When a Ga atom (neighbours O at 1.82, 1.87 and 1.90 Å; nearest metal Zn at 3.06 Å; 1.62 Å from the defect) with the most spin in its sphere at an O vacancy (charge +1; the missing O was bonded to 1 In, 1 Ga and 2 Zn; nearest metals Ga at 1.6 Å, In at 2.1 Å, Zn at 2.5 Å, Zn at 2.5 Å and Zn at 3.7 Å) in InGaZnO4 (amorphous, quench rate = 3 K/ps) is calculated with r²SCAN (remark: a learned potential made the glass; this form is never the stable one in HSE06), the net s spin on the atom (in its PAW sphere) is 0.117 electrons, the net p spin on the atom (in its PAW sphere) is 0.114 electrons and the net d spin on the atom (in its PAW sphere) is 0.004 electrons.